{"formula": "CsTaP2", "sg": "C2/c", "xc": "r²SCAN", "mean atomic volume [Å³ per atom]": 36.4}
{"formula": "RbCuS4", "sg": "C2/c", "xc": "r²SCAN", "magnetic moment [μB/atom]": 0.00}
{"formula": "FeIr2(013) surface", "sg": "Immm", "xc": "r²SCAN", "electron work function [eV]": 5.31}
{"formula": "LaSnGe", "sg": "Cmcm", "case": "(131) surface", "xc": "r²SCAN", "surface energy [J m-2]": 0.72}
{"formula": "La4Sc4PS10Cl", "sg": "P1", "xc": "r²SCAN", "formation energy from the elements [eV/atom]": -2.31}
{"formula": "CaGa2O4 (calcium gallate)", "sg": "Fd-3m", "case": "(311)-oriented surface", "xc": "r²SCAN", "surface energy [J m-2]": 0.93}
{"formula": "Ac6GeTe5", "sg": "P-3m1", "xc": "rev-vdW-DF2", "density [g/cm^3]": 7.84, "energy above the convex hull of competing phases [meV per atom]": 30, "DOS at the Fermi level [per eV per atom]": 0.42}
{"formula": "Ti7MoN8", "sg": "Amm2", "case": "neutral V_{N}, N-rich conditions", "xc": "r²SCAN", "energy of formation [eV]": 1.13}
{"formula": "CaCoPt4AuSn(001) surface", "sg": "Pmmn", "xc": "r²SCAN", "remark": "on (001), O next to Ca, H to Pt", "dissociative chemisorption energy of H2O with fragments on neighbouring sites at the r²SCAN level [eV]": -0.97}
{"formula": "KSiTe2", "sg": "Fmm2", "xc": "r²SCAN", "formation energy from the elements [eV/atom]": -0.59}
{"formula": "TiNi15Cu14H16", "sg": "P4", "xc": "HSE06", "computed band gap [eV]": 0.00}
{"formula": "BiOF", "sg": "Pnma", "xc": "r2SCAN+D4", "formation energy from the elements [eV/atom]": -1.98}
{"formula": "Zr30BeIn4CBi18(0001) surface", "sg": "P31m", "xc": "r²SCAN", "surface energy [J m-2]": 1.03}
{"formula": "CaZrSb", "sg": "I4/mmm", "xc": "r2SCAN+rVV10", "density [g/cm^3]": 5.27, "energy above the convex hull of competing phases [meV per atom]": 72, "atomization energy per atom [eV/atom]": 4.54, "DOS at the Fermi level [per eV per atom]": 0.78}
{"formula": "LuMg2SbO6", "sg": "R-3", "xc": "r²SCAN", "compression modulus [GPa]": 152}
{"formula": "LiSrAs", "sg": "P63/mmc", "case": "(10-12) surface", "xc": "r2SCAN+rVV10", "surface energy [J m-2]": 0.89}
{"formula": "Sr4O3F2", "sg": "R-3m", "xc": "HSE06", "computed band gap [eV]": 5.39}
{"formula": "Al10C3N6", "sg": "R3m", "xc": "HSE06", "computed Eg (direct) [eV]": 1.81}
{"formula": "NaMo3Se3", "sg": "Pnma", "xc": "r2SCAN+rVV10", "mean atomic volume [Å³ per atom]": 21.8}
{"formula": "Sc4SbAs3", "sg": "Pm-3m", "case": "interstitial H", "xc": "r2SCAN+rVV10", "difference in total cell magnetic moment (with minus without one interstitial H atom) [μ_B]": 0.00}
{"formula": "HfCoAs", "sg": "Pnma", "case": "(101) surface, no spin", "xc": "r²SCAN", "electron work function [eV]": 3.72}
{"formula": "Ti2BC", "sg": "C2/m", "xc": "r²SCAN", "density [g/cm^3]": 4.58, "energy above the convex hull of competing phases [meV per atom]": 30, "atomization energy per atom [eV/atom]": 6.73, "DOS at the Fermi level [per eV per atom]": 0.28}
{"formula": "LiY9C6", "sg": "P-31m", "xc": "r²SCAN", "magnetic moment [μB/atom]": 0.00}
{"formula": "BaMg30B42", "sg": "P31m", "xc": "r²SCAN", "surface energy of the most stable facet and termination [J m-2]": 1.58, "work function of the most stable termination of the lowest-energy surface [eV]": 3.18}